DFT results

r²SCAN run on solute B at the Σ11 (113) [11̄0] symmetric tilt boundary of a bcc W bicrystal, interstitial solute, 1.0×10¹⁴ atoms/cm² finished: min. B-W interatomic distance, d_min = 2.23 angstrom, Bader charge qB of the B impurity = -1.26 e, expansion normal to the boundary relative to the clean boundary = 0.02 angstrom